Computed values

| formula | space group | theory | remark | result |
|---|---|---|---|---|
| Al3Cu2ZnZr2Sc | #38 | DFT-PBEsol | - | electronic density of states near the Fermi level (within about 0.2 eV) 0.421 states/eV per atom; polycrystalline shear modulus in the Voigt-Reuss-Hill approximation 66.92 GPa; Hill-averaged Young's modulus 168.4 GPa; Voigt-Reuss-Hill Poisson ratio ν_VRH 0.259; longitudinal sound velocity vl (polycrystalline) 6.071 km/s; shear sound speed (polycrystalline) 3.464 km/s |
| Ga5P3As2 | #119 | DFT-r2SCAN | - | bulk modulus B 82 GPa |
| KF2 | #139 | DFT-HSE06 | - | electronic density of states near the Fermi level (within about 0.2 eV) 1.279 states/eV per atom; mean Fermi velocity ⟨vF⟩ 1.054 10⁵ m/s |
| BiCoS | #31 | DFT-r2SCAN | without LO-TO splitting | highest phonon wavenumber at q = 0 (without LO–TO splitting) 324 cm^-1 |